Calculated properties

When an O vacancy in a stack of amorphous HfO2 between TaN(001) electrodes with 4.8 more O per nm² (7.9 Å from the electrode's outer plane at interface 1, in the amorphous HfO2, at a site bonded to 4 Hf, 8.0×10¹³ per cm²) is calculated with HSE06 (remark: one site in one model; only metastable here), the defect charge state q at the Fermi level of the electrode is 0.00 e, the number of electrons the electrode gains from the defect, from Bader analysis is 0.00 and the nearest Hf-Hf distance spanning the vacancy is 3.18 angstrom. We ran r2SCAN on an O vacancy in an O-enriched stack of amorphous SiO2 between W(110) electrodes, 1.8 extra O per nm² (interface #2, 8.0 Å from the electrode's outermost atomic layer, in amorphous SiO2, CN = 2 (Si), 8.8×10¹³/cm²) (remark: one site in one model) and found that its defect charge state q at the Fermi level of the electrode is 0.00 e, its number of electrons the electrode gains from the defect, from Bader analysis is 0.07 and its nearest Si-Si distance spanning the vacancy is 2.46 angstrom. We ran r2SCAN on extra O atom at an interstitial site in an Ru(0001)/a-Al2O3/Ru(0001) sandwich (8.3 Å from the electrode's outer plane at interface 1, in the amorphous Al2O3, 10.5×10¹³ per cm²) (remark: one site in one model) and found that its defect charge state q at the Fermi level of the electrode is -2 e, its number of electrons the electrode gains from the defect, from Bader analysis is -0.78, its q_B(O), the net Bader charge is -1.72 e and its shortest interatomic distance from the O atom to a bonded neighbor, Al is 1.79 angstrom. We ran HSE06 on oxygen vacancy in TiN(001)/a-SiO2/TiN(001) stack with 1.7 extra O atoms per nm² (interface #1, 10.1 Å from the electrode's outermost atomic layer, in amorphous SiO2, CN = 2 (Si), 8.6×10¹³/cm²) (remark: one site in one model) and found that its defect charge state q at the Fermi level of the electrode is 0.00 e, its number of electrons the electrode gains from the defect, from Bader analysis is 0.00 and its nearest Si-Si distance spanning the vacancy is 2.60 angstrom. We ran HSE06 on oxygen vacancy in Ru(0001)/amorphous HfO2/Ru(0001) capacitor stack (interface #1, 9.3 Å from the electrode's outermost atomic layer, in amorphous HfO2, CN = 3 (Hf), 10.5×10¹³/cm²) (remark: one site in one model; run without spin) and found that its defect charge state q at the Fermi level of the electrode is 2 e, its number of electrons the electrode gains from the defect, from Bader analysis is 0.77 and its nearest Hf-Hf distance spanning the vacancy is 3.32 angstrom. When La substituting for Hf in a stack of monoclinic HfO2(010) sandwiched between W(110) electrodes with 5.6 extra O atoms/nm² (in m-HfO2, 10.6 Å from the outermost atomic plane of the electrode at interface 2, coordinated by 7 O, 9.4×10¹³ cm⁻²) is calculated with LAK (remark: one site in one model), the defect charge state q at the Fermi level of the electrode is -1 e, the number of electrons the electrode gains from the defect, from Bader analysis is -0.47 and the q_B(La), the net Bader charge is 2.17 e. We ran HSE06 on F substituting for O in a TiN(001)/monoclinic ZrO2(010)/TiN(001) stack carrying 5.5 extra O atoms per nm² (in m-ZrO2, 7.3 Å from the outermost atomic plane of the electrode at interface 1, coordinated by 3 Zr, 9.2×10¹³ cm⁻²) (remark: one site in one model) and found that its defect charge state q at the Fermi level of the electrode is 1 e, its number of electrons the electrode gains from the defect, from Bader analysis is 0.38, its shortest interatomic distance from the F atom to a bonded neighbor, Zr is 2.17 angstrom and its q_B(F), the net Bader charge is -0.82 e. When interstitial H in a stack of monoclinic HfO2(001) sandwiched between Ti3AlC(001) electrodes (in m-HfO2, 5.4 Å from the electrode surface plane at interface 1, areal density 7.5×10¹³ cm⁻²) is calculated with LAK (remark: one site in one model), the defect charge state q at the Fermi level of the electrode is -1 e, the number of electrons the electrode gains from the defect, from Bader analysis is -0.27 and the q_B(H), the net Bader charge is -0.63 e. When C_O in the Mo(110)/a-Al2O3/Mo(110) stack with 6.2 excess O per nm² (interface #1, 8.9 Å from the electrode's outermost atomic layer, in amorphous Al2O3, CN = 3 (Al), 8.9×10¹³/cm²) is calculated with LAK (remark: one site in one model), the defect charge state q at the Fermi level of the electrode is -1 e, the number of electrons the electrode gains from the defect, from Bader analysis is -0.46 and the q_B(C), the net Bader charge is -2.35 e. When Al_Hf in the TiN(001)–m-HfO2(010)–TiN(001) capacitor stack (in m-HfO2, 8.5 Å from the outermost atomic plane of the electrode at interface 1, coordinated by 7 O, 9.4×10¹³ cm⁻²) is calculated with HSE06 (remark: one site in one model), the defect charge state q at the Fermi level of the electrode is -1 e, the number of electrons the electrode gains from the defect, from Bader analysis is -0.48, the shortest interatomic distance from the Al atom to a bonded neighbor, O is 1.83 angstrom and the q_B(Al), the net Bader charge is 2.58 e. When a substitutional fluorine defect (F_O) in a junction of orthorhombic Hf0.5Zr0.5O2 between two W(001) slabs (site bound to 1 Hf and 2 Zr in the o-Hf0.5Zr0.5O2 layer, 9.0 Å away from the electrode's terminating plane at interface 2, defect density 7.5 × 10¹³ cm⁻²) is calculated with LAK (remark: one site in one model), the defect charge state q at the Fermi level of the electrode is 1 e, the number of electrons the electrode gains from the defect, from Bader analysis is 0.25 and the q_B(F), the net Bader charge is -0.82 e. When Al on Si's site in a stack of amorphous SiO2 between Ru(0001) electrodes with 1.1 more O per nm² (10.3 Å from the electrode's outer plane at interface 1, in the amorphous SiO2, at a site bonded to 4 O, 10.5×10¹³ per cm²) is calculated with LAK (remark: one site in one model), the defect charge state q at the Fermi level of the electrode is -1 e, the number of electrons the electrode gains from the defect, from Bader analysis is -0.54 and the q_B(Al), the net Bader charge is 2.60 e.